According to DFT (r2SCAN), a Pt dopant on a Li site in rock-salt lithium chloride (1/16 substitution) has a total spin moment m_s of the cell of 1 μ_B and a largest on-site spin moment of 0.707 μ_B. According to DFT (PBEsol), a neutral Rb-site vacancy in rock-salt rubidium bromide (32-atom simulation cell) has a total spin moment m_s of the cell of 0.982 μ_B and a largest on-site spin moment of 0.074 μ_B. At the DFT (LDA) level, a neutral P self-interstitial in indium aluminum phosphide (InAl3P4) (No. 156) (32-atom simulation cell) (remark: doubtful) shows a total spin moment m_s of the cell of 0.097 μ_B and a largest on-site spin moment of 0.032 μ_B. At the r2SCAN+D3(BJ) level, a neutral Cs-site vacancy (8-fold site) in cesium niobium oxide (Cs3NbO8) (No. 121) (48-atom simulation cell) shows a total spin moment m_s of the cell of 1 μ_B and a largest on-site spin moment of 0.072 μ_B.